Simulation summary

niobium monocarbide (#225), Au replacing Nb; r²SCAN; Bader charge on Au: 0.32 e; local magnetic moment on Au: 0 μ_B; Ω_rel: 3.4 Å³; d_min(Au-C): 2.32 Å